First-principles data

InSb-I, Ru interstitial
functional: hybrid DFT (HSE06)
remark: the guest may have taken a host atom's site
closest ruthenium–antimony distance, charge state +1: 2.61 Å
closest ruthenium–indium distance, charge state 0: 2.60 Å